DFT results

Compound, Space group, Case, Theory, Remark, Result, measured
Bi3SbTe6, "Cm, No. 8", "nanosheet, N = 2 layers", LDA, doubtful, E_vac − E_VBM 5.3 eV, -
hafnium silicon telluride (HfSiTe), "P4/nmm, No. 129", "iodine substituting for tellurium (I(Te)), on 1 of 8 sublattice sites", rev-vdW-DF2, -, "near-Fermi-level density of states (DOS, window half-width ≈ 0.4 eV) 0.242 states/eV per atom", -
Cs4LiAgV2O8, "Cm, No. 8", -, r2SCAN+rVV10, doubtful, mh* (harmonic average over directions) 8.431 mₑ, -
VSnS4, C2/m, "sheet, 2 layers", r2SCAN+rVV10, "doubtful: the cells may differ in a second way, such as a distortion that only some of them made, so their differences needn't come from the stated change", work function 6.3 eV, -
corundum-type In2O3, R-3c, "(0001) surface, 7.2 Å film", MACE-MPA-0 (machine-learned potential), -, surface energy σ 1.1 J/m^2, -
antimony(III) phosphate (SbPO4), "P21/m, No. 11", -, HSE06@PBE, -, calculated minimum direct band gap 5.875 eV, -
VNbCN(11-20) surface, "P3m1, No. 156", d_slab = 5.8 Å, PBE, -, work function 3.6 eV, -
aluminium phosphide (AlP), "I-4m2, No. 119", "lead substituting for aluminum (Pb(Al)), biaxial ε∥ = -2% on (001), doping level 1/16", r2SCAN, -, max. atomic spin moment ms 0.073 μB, -
Ir5Co3Al8, "Amm2, No. 38", -, PBE, doubtful: it includes the strain energy of another functional's geometry, E_f -0.8 eV per atom, -
TiMoSi4, F222, -, rev-vdW-DF2, -, "near-Fermi-level density of states (DOS, window half-width ≈ 0.4 eV) 0.365 states/eV per atom", -
gallium(III) phosphide (GaP), -, "(110)-oriented surface, d_slab = 5.8 Å", PBE, -, calculated minimum direct band gap 0.922 eV, "bulk GaP (zincblende, F-43m): smallest direct gap 2.78 eV (300 K, at zone centre)"
C54 titanium digermanide(100) surface, -, d_slab = 5.0 Å, PBEsol, -, surface energy σ 1.7 J/m^2, -